PBEsol+D3(BJ) predicts that tetragonal Zn₂CdSSe₂ in I4̄m2, tetragonal has an average volume per atom of 22 A^3/atom.

PET-OMat-S (machine-learned potential) predicts that tetragonal Al₂InN₃ in I4̄m2, tetragonal (at 20 GPa) has an average volume per atom of 11 A^3/atom.

CHGNet 0.3.0 (machine-learned potential) gives monoclinic AlRuO₄ in P2₁/c, monoclinic an average volume per atom of 10 A^3/atom.

vdW-DF-cx gives Mo3Ag in Cmmm an average volume per atom of 16 A^3/atom.

r²SCAN predicts that orthorhombic AlGa₆AsSb₆ in Imm2, orthorhombic (-0.5% uniaxial strain along [100]) has an average volume per atom of 28 A^3/atom.

SevenNet-0 (machine-learned potential) gives ScTaO4 in C2/c an average volume per atom of 11 A^3/atom.

GFN1-xTB (tight binding) predicts that tetragonal AlGaP₂ in P4̄m2, tetragonal (at 3 GPa) has an average volume per atom of 21 A^3/atom.

HSE06 predicts that hexagonal NiGeN₂ in P6₃/mmc, hexagonal has an average volume per atom of 10 A^3/atom.